Calculated properties

the reaction CH3N(CH3)CH2CH* → CH3N(CH3)CHCH* + H* on Co/Si-terminated CoSi2(110) by r2SCAN+rVV10//rev-vdW-DF2 (remark: not checked against measurements) → reaction energy (each species adsorbed separately) 0.12 eV
the reaction NH3* + O* → NH2* + OH* on Ir(100) by r2SCAN+rVV10//rev-vdW-DF2 (remark: not checked against measurements) → reaction energy (each species adsorbed separately) -0.47 eV
HCl* + O* → OH* + Cl* over Ru(0001) at an O precoverage of 9.8 per nm², 1.02 nm² cell by r2SCAN+rVV10//rev-vdW-DF2 (remark: not checked against measurements) → reaction energy (each species adsorbed separately) -0.88 eV
the reaction HCOOH* → HCO* + OH* on Mo(110) precovered with 2.3 (Cp) per nm², 1.75 nm² cell by r2SCAN+rVV10//rev-vdW-DF2 (remark: not checked against measurements) → reaction energy (each species adsorbed separately) -1.43 eV
reaction Ni(tmeda)Cl* + Al(CH3)3Cl* → Ni(tmeda)(CH3)Cl* + Al(CH3)2Cl* on Al-terminated NiAl(100), tmeda: tetramethylethylenediamine by optB88-vdW//rev-vdW-DF2 (remark: this method puts whole depositions too far uphill; a bond is so stretched that an adsorbate may be little more than its pieces) → reaction energy (each species adsorbed separately) 0.51 eV
reaction Al(CH3CH(CH2)CH3)Br* → AlBr* + CH3CH(CH2)CH3* on Al-terminated D023-ZrAl3(110) by optB88-vdW//rev-vdW-DF2 (remark: this method puts whole depositions too far uphill) → reaction energy (each species adsorbed separately) 0.43 eV
SiBr2I(ads) → SiBrI(ads) + Br(ads) on clean Si-terminated ZrSi2(021), axes c < a < b by r2SCAN+rVV10//rev-vdW-DF2 (remark: not checked against measurements) → reaction energy (each species adsorbed separately) -0.93 eV
hydroxylated monoclinic HfO2(001), with 7.6 bridging OH per nm², reaction O-H* + O-AlMe2* → (O)2AlMe* + CH4 (later ligand exchange; following O-H* + AlMe3 → O-AlMe2* + CH4; the grafted Al is bonded to two O and one OH of the surface), 1.06 nm² cell by HSE06-D3(BJ)//r2SCAN+rVV10 (remark: not checked against measurements) → reaction energy (to the separated products, at the best site found) -0.85 eV